First-principles data

| Compound | Symmetry | Method | Remark | Result |
|---|---|---|---|---|
| ordered MgSe0.75Te0.25 | Cm, No. 8 | r2SCAN meta-GGA | doubtful | directionally averaged hole effective mass (harmonic mean) 0.714 m0 |
| calcium magnesium sulfide (CaMgS2) | P4/mmm, No. 123 | r2SCAN+D4 | - | directionally averaged hole effective mass (harmonic mean) 0.492 m0 |
| scandium gallium yttrium nitride (ScGaY2N4) | Cmmm, No. 65 | DFT (PBEsol) | - | directionally averaged hole effective mass (harmonic mean) 0.297 m0; Voigt–Reuss–Hill shear modulus 103.9 GPa; aggregate Young's modulus Y (VRH) 259.9 GPa; Poisson's ratio (Voigt–Reuss–Hill average) 0.250; speed of sound (longitudinal, polycrystalline) 7.392 km/s |
| ordered CaSe0.25Te0.75 | R3m, No. 160 | DFT (PBEsol) | doubtful | directionally averaged hole effective mass (harmonic mean) 1.765 m0 |
| cesium thallium copper chloride (CsTlCu2Cl4) | I222, No. 23 | DFT (PBEsol) | - | directionally averaged hole effective mass (harmonic mean) 2.077 m0; Voigt–Reuss–Hill shear modulus 2.85 GPa; aggregate Young's modulus Y (VRH) 7.81 GPa; Poisson's ratio (Voigt–Reuss–Hill average) 0.369; speed of sound (longitudinal, polycrystalline) 1.798 km/s; S-wave velocity of the polycrystalline material 0.819 km/s |
| magnesium mercury zinc telluride (MgHgZn2Te4) | Cm, No. 8 | BEEF-vdW | - | directionally averaged hole effective mass (harmonic mean) 0.159 m0 |
| Pb4HgSe3Te2 | R3m | r2SCAN meta-GGA | - | directionally averaged hole effective mass (harmonic mean) 0.467 m0 |
| francium sodium tantalum oxide (FrNa2TaO4) | I-42m, No. 121 | DFT (PBEsol) | doubtful | directionally averaged hole effective mass (harmonic mean) 1.720 m0 |